DFT results

With r2SCAN+rVV10, we obtain for CrMoS4 in P-6m2 (at 600 K) a phonon frequency below which 50% of the heat is carried of 104 cm⁻¹ and a phonon frequency below which 90% of the heat is carried of 175 cm⁻¹.